DFT results

HF* dissociation into F* and H* on the Si-terminated HfSi (210) slab, axes labelled so that b < c < a was studied in optB88-vdW//rev-vdW-DF2 (remark: the same calculation in rev-vdW-DF2 missed its lab check), where its activation energy from the adsorbed reactant equals 0.03 eV and its apparent activation energy relative to the gas-phase reactant equals -0.62 eV.
CH3OH* → CH3O* + H* on Mo(110) precovered with 12.5 CO/nm² (1.12 nm² cell) was studied in r²SCAN+rVV10//rev-vdW-DF2 (remark: the same calculation in rev-vdW-DF2 missed its lab check on clean surfaces' barriers), where its activation energy from the adsorbed reactant equals 0.56 eV, its reverse activation barrier from the separately adsorbed products equals 1.87 eV and its transition-state destabilization relative to the clean surface, both energies referenced to the gas (positive = less stable) equals 0.34 eV.
An O atom (of a hydroxyl; neighbours Zn at 2.01 Å (which has 4 O), Ga at 2.01 Å (5 O); H at 0.966 Å; 0.97 Å from the defect) at interstitial H (charge +1; as a hydroxyl; nearest metals Ga at 2.4 Å, Ga at 2.4 Å, Zn at 2.4 Å, Ga at 2.8 Å and Zn at 3.1 Å) in a-In–Ga–Zn–O with cation ratio In:Ga:Zn = 1:4:1 (1 eV broadening, energy scale calibrated to ZnO's measured peak) was studied in r²SCAN with half a core hole (remark: such values missed their lab check; a learned potential made the glass), where its X-ray absorption onset E_onset at the O K edge (0.25 Mb criterion) equals 533.63 eV, its center of mass of the O K-edge XAS spectrum between 528 and 548 eV equals 540.17 eV, its energy position of peak 1 of 3 in the O K-edge X-ray absorption near-edge structure equals 536.2 eV, its E_peak (O K-edge XAS, 2nd of 3 peaks) equals 538.5 eV and its hν at O K-edge XAS peak 3 of 3 equals 544.1 eV.
The Sc–Ti complex (ScHf–TiHf) in baddeleyite-type HfO2 (charge 0, spin 1/2, about C1 symmetry, nucleus: Hf with 7 O at 2.03 to 2.22 Å, 2.15 Å from the atom with the most spin) was studied in DD-PBE0 on HSE06 geometries (remark: a lower, rearranged state exists), where its ∫(ρ↑ − ρ↓) dV over the atom's Voronoi cell equals -0.012 electrons.
Within hybrid DFT (HSE06), the S–O complex (S_Ge–O_i) in alpha-Ge (at the measured lattice, charge +1, spin 1/2, about C1 symmetry, nucleus: Ge with 3 Ge at 2.43 to 2.45 Å, with the most spin) (remark: the isotropic part lacks core polarization) is found to have a ⁷³Ge A-tensor principal component with the smallest absolute value of -159 MHz, a ⁷³Ge principal hyperfine coupling constant of intermediate magnitude of -159 MHz and a largest-magnitude principal value of the ⁷³Ge hyperfine tensor of -220 MHz.
Within HSE06 ΔSCF on r²SCAN+rVV10 geometries, a surface In atom (bonded to 5 O, and to F of the adsorbate; 0.8 Å below the adsorbate-free surface's top heavy atom; one of 2 alike) beside reacted XeF2 (split into FXe (on O) and F (on In)) on pristine bixbyite-type In2O3(111) (coverage 0.56 per nm²) (remark: its lab check passed, but had no case like this; other products may be lower) is found to have an In 3d5/2 CLS relative to the substrate component of 0.17 eV.
An O atom (bonded to 4 Zn; 2.96 Å from the defect) at an O vacancy with one H 3.4 Å away (charge -1; as H on metal; the missing O was bonded to 4 Zn; the metals nearest to the vacant site are In at 1.8 Å, Zn at 1.9 Å, Zn at 1.9 Å, Zn at 2.7 Å and Zn at 3.1 Å) in a-In-Zn-O (cation ratio In:Zn = 1:3) was studied in DFT (r2SCAN) (remark: such values missed their lab check; a learned potential made the glass; it may ionize in a larger cell; metals trap two of the electrons, and in HSE06 such forms are almost never as stable as charge +1), where its ¹⁷O quadrupole coupling C_Q (eQV_zz/h) equals 1.83 MHz and its EFG asymmetry parameter η equals 0.67.
HF2⁻-mediated Si–Si scission of Si(OH)3-Si(OH)3 (a cluster representing silicon) in aqueous medium (3 further explicit waters, etchant at 1 mol/L, associative path) was studied in ωB97M-V/SMD//B3LYP-D4 (remark: this method missed its lab check; the change with temperature is unreliable), where its Gibbs free energy barrier at 80 °C (largest rise from the reactants or any preceding minimum) equals 78.4 kJ/mol and its log10(k_Eyring/s⁻¹) per bond at 80 °C with 1 mol/L etchant equals 1.3.
the AlBrCl2* → AlCl2* + Br* step on Al-terminated D0₂₃-ZrAl3(110) was studied in RPBE//rev-vdW-DF2, where its activation energy from the adsorbed reactant equals 0.06 eV and its apparent activation energy relative to the gas-phase reactant equals -1.33 eV.
Within r²SCAN+rVV10, wurtzite ZnO with Li on 4.17% of the cation sites and Sc on 4.17% of the cation sites (stress-free, one quasi-random Zn44Li2Sc2O48 cell, uniform polarization reversal through the layered hexagonal structure) is found to have a mean anion travel with respect to the cation sublattice of 1.227 Å and an effective charge of an anion over its travel of -2.00 e.
Ca on Bi's site in rhombohedral Bi2Se3 in R-3m was studied in hybrid DFT (HSE06) (remark: this method missed its lab check), where its highest thermodynamically stable charge state equals 0.00 e and its lowest stable charge state equals -1 e.
SiH3CH3 coadsorbed with a pre-existing acetylacetonate adlayer (2.6 acac per nm²) on a Co/Si-terminated CoSi(100) slab (1.56 nm² cell, acac: acetylacetonate) was studied in r²SCAN+rVV10//rev-vdW-DF2 (remark: the same calculation in rev-vdW-DF2 missed its lab check on clean surfaces; it may split as it lands; the slab's lower magnetic state isn't used; the clean surface's cell may differ in width; it binds differently on the clean surface), where its weakening of adsorption relative to the clean surface (positive if weaker) equals 1.11 eV.